{"formula": "monoclinic Ga2AlTe3", "sg": "C2/m", "case": "for T = 600 K", "xc": "r2SCAN+rVV10", "median free path (heat carriers) [nm]": 29, "median speed (heat carriers) [km/s]": 1.6, "median lifetime (heat carriers) [ps]": 17}